- Au3Cs8Cl4F (space group R-3m, #166): r2SCAN+rVV10 energy of formation -1.56 eV/atom
- ScPtGaAl (space group C2/m): DFT (r2SCAN) energy of formation -1.01 eV/atom